DFT results

Crystal; Space group; System; Theory; Remark; Result
indium lead antimonide (InPbSb); P63mc; -; AM05; -; N(E) within ~0.2 eV of E_F 0.403 states/eV per atom
Mg2GeO4; I4/mmm; -; DFT-LDA; -; formation energy from the elements -2.26 eV per atom
ordered Ta0.5Nb0.5Ni2; P-3m1; -; r2SCAN meta-GGA; -; "density 11.13 g/cm³; average nearest-neighbor distance ⟨d_NN⟩ 2.485 Å; lattice parameter along the a axis 4.756 Å; cell length c 7.745 Å; Ni-site bond length averaged over the 6 nearest neighbours 2.380 Å"
Hf2NbMo3; R-3m; -; PBEsol+DMFT; -; "maximum dynamically screened moment of a d shell in the paramagnetic state 0.059 Bohr magnetons; maximum instantaneous local moment of a d shell 1.764 Bohr magnetons; mass enhancement m*/m 1.066"
cobalt gallium selenide (Co2Ga2Se5); P-3m1; pressurized to 3 GPa; HISS; -; net magnetization 0.22 Bohr magnetons per atom
rhenium molybdenum oxide (ReMoO6); P4/mmm; -; r2SCAN meta-GGA; -; N(E) within ~0.2 eV of E_F 0.160 states/eV per atom
C4H6O2; P21/c; pressurized to 6 GPa; RS-DDH; -; theoretical lowest direct bandgap 8.511 eV
InBN2; C2/m; -; rev-vdW-DF2; -; volume per atom 11.2 Å^3/atom
Ni5Sn; R32; spins alternating (10-10) planes; GGA-PBEsol; -; net magnetization 0.00 Bohr magnetons per atom
Fe2Cu4Al5In3 intermetallic; C2; -; r2SCAN meta-GGA; -; "N(E) within ~0.4 eV of E_F 0.323 states/eV per atom; spin polarization around the Fermi energy -29.59 %; maximum local spin moment 1.714 Bohr magnetons"
Ag2ZnBr2I2; P1; -; GGA-PBEsol; -; volume per atom 31.2 Å^3/atom
InAl3SbAs3; P3m1; -; r2SCAN meta-GGA; -; bulk elastic modulus 65 GPa
palladium gold antimonide (PdAuSb4); P4/mmm; -; r2SCAN meta-GGA; -; "N(E) within ~0.2 eV of E_F 0.344 states/eV per atom; Hill-averaged shear modulus G_H 10.11 GPa; VRH-averaged elastic modulus E 29.18 GPa; C11 97.89 GPa; C12 87.32 GPa; C13 71.57 GPa"
beryllium iron silicide (Be4FeSi); F-43m; -; r2SCAN meta-GGA; -; theoretical band gap E_g 0.86 eV
Sn3Si3C4Ge2; Cm; -0.8% biaxial strain in the (001) plane; GGA-PBEsol; -; volume per atom 16.2 Å^3/atom
barium calcium titanium oxide (BaCaTi2O6); Amm2; biaxially strained by +1.5% in the (010) plane; rigid-ion Morse (force field); doubtful; "energy relative to the unstrained structure 5.766 meV atom⁻¹; mean in-plane normal stress in the tension-positive convention 4.978 GPa"
V2Ni3Pd3; Fmmm; on the lattice of V2Pd3Au3; r2SCAN meta-GGA; doubtful; "average nearest-neighbor distance ⟨d_NN⟩ 2.798 Å; Ni-site bond length averaged over the 12 nearest neighbours 2.822 Å"
C12H16ZnN2S8; C2/m; -; rVV10; -; volume per atom 13.2 Å^3/atom
Cs2SCl4Br2; I4/mmm; -; DFT-LDA; -; "C13 22.74 GPa; C33 36.43 GPa; C44 18.13 GPa; VRH Poisson's ratio 0.292; polycrystalline P-wave velocity 3.298 km s⁻¹; aggregate shear-wave velocity V_S 1.788 km s⁻¹"
CdHg2ZnS4; Fmm2; -; HSE06 hybrid DFT; -; theoretical band gap E_g 1.40 eV
Co4Ag3Al intermetallic; Cm; ferromagnetic; GGA-PBEsol; -; "N(E) within ~0.2 eV of E_F 0.973 states/eV per atom; spin polarization around the Fermi energy -62.37 %; maximum local spin moment 1.622 Bohr magnetons"
Pt2S3Te; Pm; -; rMS-RPBEl; -; N(E) within ~0.4 eV of E_F 0.159 states/eV per atom
vanadium tin platinum sulfide (VSn2Pt2S10); P-3m1; keeping the VSn2Pt2Se10 lattice; r2SCAN+D3(BJ); -; "N(E) within ~0.4 eV of E_F 0.238 states/eV per atom; spin polarization around the Fermi energy 73.33 %; maximum local spin moment 1.643 Bohr magnetons"
CoAgSn6 intermetallic; R-3; -; GGA-PBEsol; -; volume per atom 23.6 Å^3/atom